Simulation summary

amorphous Al2O3 with 7.2 OH per nm², reaction Ru(tmm)(CO)3 → Ru(tmm)(CO)2* + CO (Ru(tmm)(CO)3 = tricarbonyl(trimethylenemethane)ruthenium), 1.11 nm² cell, gas at 10 Pa | transition-state theory on ωB97M-V//r2SCAN+rVV10 (remark: r2SCAN+rVV10 missed its lab check on sticking probabilities; a lower path may exist; one patch of a glass that a learned potential made; the slab has a lower form) | Arrhenius activation energy Ea with the adsorbed state as initial state, T = 250 °C: 1.49 eV | log10 k_fwd (k_fwd in s⁻¹, adsorbed reactant) at 250 °C: -1.1 | log10(k_−1/s⁻¹) for the reverse step at 250 °C: 6.1 | log10 of the reactive sticking probability at 250 °C: -11.9
bare Mo(110), reaction Ru(EtCp)2 → C14H17Ru* + H* (by C-H scission; Ru(EtCp)2 = bis(ethylcyclopentadienyl)ruthenium) at a full inhibitor layer of butylphosphonic acid (bound by BuPO3H2 → PC4H10O3* + ½ H2; 5.9 per nm²), less one molecule per cell,, 1.54 nm² cell, gas at 10 Pa | transition-state theory on optB88-vdW//r2SCAN+rVV10 (remark: not checked against measurements; a structure isn't fully relaxed; from a constrained structure, not a true saddle; the reference layer relaxed to a lower form; with estimated vibrations) | Arrhenius activation energy Ea with the adsorbed state as initial state, T = 250 °C: 4.21 eV | log10 k_fwd (k_fwd in s⁻¹, adsorbed reactant) at 250 °C: -27.7 | log10 of the reactive sticking probability at 250 °C: -38.7
OH- and NH-terminated β-Si3N4(0001) (6.0 OH/nm², 6.0 NH/nm²), reaction O-H* + HfCpCl3 → O-Hf(C5H5)Cl2* + HCl (HfCpCl3 = trichloro(cyclopentadienyl)hafnium), surface cell area 1.50 nm², p = 10 Pa | transition-state theory on r2SCAN+rVV10 (remark: this method missed its lab check on sticking probabilities; includes a surface proton's move; the slab has a lower form) | Arrhenius activation energy Ea with the adsorbed state as initial state, T = 250 °C: 1.00 eV | log10 of the frequency factor for reaction of the adsorbed molecule in s⁻¹ at 250 °C: 13.1 | log10 k_fwd (k_fwd in s⁻¹, adsorbed reactant) at 250 °C: 3.4
clean (001) surface of C54-type TiSi2, reaction Hf(NMe2)4 → Hf(NMe2)3* + NMe2* (Hf(NMe2)4 = tetrakis(dimethylamido)hafnium) at a full inhibitor layer of trimethoxy(propyl)silane (bound by Si(nPr)(OMe)3 → SiC5H13O2* + CH3O*; 1.3 per nm²), less one molecule per cell,, surface cell area 1.57 nm², p = 10 Pa | transition-state theory on rev-vdW-DF2//r2SCAN+rVV10 (remark: not checked against measurements; the slab has a lower form; with estimated vibrations) | Arrhenius activation energy Ea with the adsorbed state as initial state, T = 250 °C: 0.68 eV | log10 k_fwd (k_fwd in s⁻¹, adsorbed reactant) at 250 °C: 6.5 | log10(k_−1/s⁻¹) for the reverse step at 250 °C: 7.7 | log10 of the site-normalized forward reaction rate in s⁻¹ at 250 °C, treating the reaction as irreversible: 4.1